{"compound": "BaReF6", "space_group": "R-3m", "system": "Mn dopant on a Re site, 1 in 8", "method": "DD-r2SCANH", "remark": "doubtful", "calculated widest gap in the density of states around EF [eV]": 4.623}